Calculated properties

When BaSr2LaSe4 (P2/m) is calculated with r²SCAN+rVV10, the Ba 5p orbital occupancy per atom is 6.0, the DOS-weighted average of E − E_F over occupied Ba 5p states is -14.26 eV, the La 5d orbital occupancy per atom is 2.0, the La 4f orbital occupancy per atom is 0.2, the DOS-weighted average of E − E_F over occupied La 4f states is -3.15 eV and the Se 4p orbital occupancy per atom is 5.2.

When Cs3Ba4(CO3)3F5 (P63mc) is calculated with r²SCAN, the O 2p orbital occupancy per atom is 4.9, the occupied O 2p band center relative to the valence band maximum is -2.71 eV, the F 2p orbital occupancy per atom is 5.8 and the occupied F 2p band center relative to the valence band maximum is -2.45 eV.

When VSb3P4O16 (#6) is calculated with r²SCAN+U, the V 3d orbital occupancy per atom is 3.0, the occupied V 3d band center relative to the valence band maximum is -2.31 eV, the Sb 5s orbital occupancy per atom is 1.7, the occupied Sb 5s band center relative to the valence band maximum is -6.51 eV, the Sb 5p orbital occupancy per atom is 1.3 and the occupied Sb 5p band center relative to the valence band maximum is -5.37 eV.

We ran r²SCAN on TiLaO3Br (#12) and found that its La 5d orbital occupancy per atom is 1.2, its occupied La 5d band center relative to the valence band maximum is -2.14 eV, its La 4f orbital occupancy per atom is 0.2, its occupied La 4f band center relative to the valence band maximum is -1.24 eV, its Ti 3d orbital occupancy per atom is 1.9 and its occupied Ti 3d band center relative to the valence band maximum is -2.72 eV.